DFT results

With r²SCAN+rVV10, we obtain for polar orthorhombic (Pca21) HfO2 with uncompensated vacancies on 3.12% of the O sites ((111) film at 0% biaxial strain, Hf32O62 cell, uniform polarization reversal with the polar and spacer layers swapping roles) (remark: this method missed its lab check; another path to the same state is lower; real films switch at far lower fields) an intrinsic coercive field from the maximum slope of the switching path, forward of 17.6 MV/cm and an intrinsic coercive field from the maximum slope of the switching path, backward of 14.4 MV/cm.
With DFT (PBEsol), we obtain for Ba-substituted polar orthorhombic ZrO$_2$ with Ba on 6.25% of cation sites and 3.12% of the O sites vacant to compensate it ((111) film at -2% biaxial strain, one quasi-random Zr30Ba2O62 cell, uniform polarization reversal with oxygen crossing the cation planes, through Pbcm) (remark: the same calculation in r2SCAN+rVV10 missed its lab check; real films switch at far lower fields) an intrinsic coercive field from the maximum slope of the switching path, forward of 13.6 MV/cm and an intrinsic coercive field from the maximum slope of the switching path, backward of 15.7 MV/cm.
Calculations on Pr-substituted polar orthorhombic Hf$_{0.5}$Zr$_{0.5}$O$_2$ with Pr on 6.25% of cation sites and 1.56% of the O sites vacant to compensate it (stress-free, one quasi-random Hf15Zr15Pr2O63 cell, uniform polarization reversal through the tetragonal structure) with r²SCAN+rVV10 (remark: this method missed its lab check; the tetragonal structure is distorted; real films switch at far lower fields) yield an intrinsic coercive field from the maximum slope of the switching path, forward of 11.5 MV/cm and an intrinsic coercive field from the maximum slope of the switching path, backward of 10.6 MV/cm.
Calculations on wurtzite AlN with 8.33% Y on the cation sublattice ((0001) film at +1% biaxial strain, one quasi-random Al44Y4N48 cell, uniform polarization reversal through the layered hexagonal structure) with DFT (PBEsol) (remark: the same calculation in r2SCAN+rVV10 missed its lab check; real films switch at far lower fields) yield an intrinsic coercive field from the maximum slope of the switching path, forward of 28.1 MV/cm and an intrinsic coercive field from the maximum slope of the switching path, backward of 28.0 MV/cm.
With r²SCAN+rVV10, we obtain for Er-substituted polar orthorhombic ZrO$_2$ with Er on 6.25% of cation sites and 1.56% of the O sites vacant to compensate it ((001) film at 0% biaxial strain, one quasi-random Zr30Er2O63 cell, uniform polarization reversal with oxygen crossing the cation planes, through Pbcm) (remark: this method missed its lab check; real films switch at far lower fields) an intrinsic coercive field from the maximum slope of the switching path, forward of 15.5 MV/cm and an intrinsic coercive field from the maximum slope of the switching path, backward of 14.4 MV/cm.
Calculations on wurtzite AlN co-doped with Be (8.33% of cation sites) and Hf (8.33% of cation sites) (stress-free, one quasi-random Al40Be4Hf4N48 cell, uniform polarization reversal through the layered hexagonal structure) with DFT (r2SCAN) (remark: the same calculation in r2SCAN+rVV10 missed its lab check; real films switch at far lower fields) yield an intrinsic coercive field from the maximum slope of the switching path, forward of 22.1 MV/cm and an intrinsic coercive field from the maximum slope of the switching path, backward of 22.9 MV/cm.
With DFT (PBEsol), we obtain for Ca-substituted polar orthorhombic HfO$_2$ with Ca on 6.25% of cation sites and 3.12% of the O sites vacant to compensate it ((001) film at +2% biaxial strain, one quasi-random Hf30Ca2O62 cell, uniform polarization reversal with the polar and spacer layers swapping roles) (remark: the same calculation in r2SCAN+rVV10 missed its lab check; real films switch at far lower fields) an intrinsic coercive field from the maximum slope of the switching path, forward of 17.5 MV/cm and an intrinsic coercive field from the maximum slope of the switching path, backward of 17.8 MV/cm.
Calculations on wurtzite AlN co-doped with Zn (8.33% of cation sites) and Ti (8.33% of cation sites) ((0001) film at +1% biaxial strain, one quasi-random Al40Zn4Ti4N48 cell, uniform polarization reversal through the layered hexagonal structure) with DFT (LDA) (remark: the same calculation in r2SCAN+rVV10 missed its lab check; real films switch at far lower fields) yield an intrinsic coercive field from the maximum slope of the switching path, forward of 24.9 MV/cm and an intrinsic coercive field from the maximum slope of the switching path, backward of 24.2 MV/cm.